Simulation summary

With r2SCAN+rVV10, we obtain for the band of the Si-O stretch of OH bonded to Si (mixed with the motion of the slab's own bonds; bend of OH bonded to Si; 2 modes per cell) at the reacting site before the step O-SiMe3* + MgCp2 → O-Mg(C5H5)* + Si(C5H5)Me3 (earlier: SiMe3(NMe2) binds at O-H and loses NMe2 as HNMe2) on hydroxylated (101) face of α-cristobalite SiO2 with 4.9 OH nm⁻² present as single silanols (1.6 nm² cell) (remark: such values missed their lab check in r2SCAN+rVV10) an intensity-weighted harmonic frequency ΣI_iω_i/ΣI_i of 971 cm-1 and a harmonic wavenumber with deuterium substituted for hydrogen of 939 cm-1.